First-principles data

We ran rVV10 on Sb₂AsS₂ in C2/m (+2.25% (001) biaxial strain) and found that its energy relative to the unstrained cell is 5.067 meV/atom, its mean in-plane stress, positive in tension is 1.346 GPa and its density of states within about 0.2 eV of the Fermi level is 0.017 states/eV per atom.

When MgV₂O₆ in P3̄1m is calculated with G0W0+BSE, the binding energy of the lowest direct exciton is 0.582 eV and the energy of the lowest bright exciton is 2.402 eV.

We ran PBEsol+DMFT on Sc2CoIn8 in P4/mmm and found that its largest lasting moment of a d shell in the paramagnet is 0.134 μB, its largest instantaneous moment of a d shell is 1.372 μB and its mass enhancement of the quasiparticles is 1.108.

When C₁₈H₁₀Cl₂O₂Te₂ in P2₁/c is calculated with mTASK, the hole mass (harmonic mean over directions) is 4.034 m_e.

We ran r²SCAN+SOC on Fe₆O in P3̄1m and found that its net moment is 2.49 μB per atom.

When Mn₆Te₅S in R3 (uniaxial strain ∥ [112̄0]: +1.6%) is calculated with DFT (r2SCAN), the largest spin moment on one atom is 4.405 μB, the energy relative to the unstrained cell is 1.248 meV/atom and the uniaxial stress, positive in tension is 1.075 GPa.

We ran DFT-PBEsol on Zr3Pd5 in P4/mmm and found that its elastic constant C33 is 281.0 GPa, its elastic constant C44 is 51.70 GPa, its Poisson's ratio (Hill average) is 0.365, its longitudinal speed of sound in a polycrystal is 4.884 km/s, its transverse speed of sound in a polycrystal is 2.250 km/s and its elastic Debye temperature is 292.8 K.

When CeLu₂In₃ in P4/mmm is calculated with DFT (LDA), the net moment is 0.10 μB per atom.

We ran SevenNet-0 (machine-learned potential) on CoCu₁₅ in P6̄m2 (remark: without LO-TO splitting) and found that its top optical phonon is 236 cm⁻¹.

We ran hybrid DFT (HSE06) on Mg4Cd4S7Se in P3m1 (on the lattice of Mg4Zn4S7Se) and found that its calculated smallest direct gap is 3.155 eV and its hole mass (harmonic mean over directions) is 0.624 m_e.

We ran MVS on HfVSn₂S₈ in P3m1 (-0.5% (0001) biaxial strain) and found that its net moment is 0.08 μB per atom.

We ran DFT (LDA) on Mn3Pt12Cu in P4/mmm (remark: doubtful: it includes the strain energy of another functional's geometry) and found that its energy of formation is -0.19 eV per atom.

We ran PET-MAD-S 1.6 (machine-learned potential) on Li2InBS4 in Aem2 and found that its volume is 19.0 Å³ per atom.

We ran PBEsol+DMFT on CoRuAl in I4mm and found that its calculated band gap is 0.00 eV.

When HfZrSi2As2 in P4mm is calculated with DFT (r2SCAN), the volume is 17.9 Å³ per atom.

We ran hybrid DFT (HSE06) on CaSn₂O₅ in C2/c and found that its volume is 14.1 Å³ per atom.

We ran MS-B86bl on orthorhombic tridymite (SiO2) in C2221 (+2% uniaxial strain along [100]) (remark: doubtful) and found that its hole mass (harmonic mean over directions) is 1.975 m_e.

We ran SevenNet-l3i5 (machine-learned potential) on AgCu2SbSe4 in I-42m and found that its shear modulus (Hill average) is 13.37 GPa, its Young's modulus (Hill average) is 36.98 GPa, its elastic constant C11 is 65.24 GPa, its elastic constant C12 is 48.04 GPa, its elastic constant C13 is 46.69 GPa and its elastic constant C33 is 62.41 GPa.

When PbSnS₂ in Amm2 is calculated with AFQMC, the cohesive energy is 3.740 eV/atom.

We ran HSE06+D3 on AsCl5 in C2/m (at 1.5 GPa) and found that its lattice constant a is 15.51 Å, its lattice constant b is 7.850 Å, its lattice constant c is 8.792 Å, its density is 2.768 g/cm³, its mean distance to the nearest neighbour is 2.185 Å and its shortest distance from As to its first shell of neighbours is 2.077 Å.

When Co6PtGe4 in P3m1 is calculated with DFT-PBEsol, the net moment is 0.32 μB per atom.

When Ta₂ReS₄Se₂ in P3m1 is calculated with DFT (LDA) (remark: doubtful: it includes the strain energy of another functional's geometry), the energy of formation is -0.87 eV per atom.

When Ti4SeS3Te4 in Cm is calculated with rev-vdW-DF2, the energy of formation is -1.05 eV per atom.

When PuIr₃B₂ in P6/mmm is calculated with HSE12s, the calculated band gap is 0.00 eV.

We ran r²SCAN+D3(BJ) on Hf2ZrSn2Se10 in P-3m1 and found that its hole mass (harmonic mean over directions) is 0.310 m_e.

When Ti₃MoRu₃Co in P4mm (+2% (100) biaxial strain) is calculated with hybrid DFT (HSE06) (remark: doubtful), the energy relative to the unstrained cell is 15.54 meV/atom and the mean in-plane stress, positive in tension is 8.581 GPa.

We ran hybrid DFT (HSE06) on ZrCo₃B₂ in P6/mmm and found that its density of states within about 0.2 eV of the Fermi level is 0.344 states/eV per atom.

When RbMgNaTe2 in I-4m2 is calculated with AM05 (remark: without LO-TO splitting), the top optical phonon is 239 cm⁻¹.

When CrHfF₆ in I4/mmm (ferromagnetic (101) planes stacked antiferromagnetically) is calculated with DFT (r2SCAN), the net moment is 0.00 μB per atom.

We ran SevenNet-l3i5 (machine-learned potential) on CrPt₂Zn in P4/mmm (remark: doubtful: it relaxed to a cell whose proportions differ from the given one's by over 8%) and found that its energy of formation is -0.35 eV per atom.

When La₂Ir₃GaSi₄ in P4̄m2 (pressure: 6 GPa) is calculated with DFT (r2SCAN), the volume is 17.4 Å³ per atom.

We ran WC on SrCuO2 in Cmcm (at 20 GPa) and found that its density of states within about 0.2 eV of the Fermi level is 0.161 states/eV per atom.